Formula  Symmetry  System  Theory  net magnetization [μB/atom]
TiWCo4Al2  P4/mmm  1:1 superlattice  PBEsol  0.46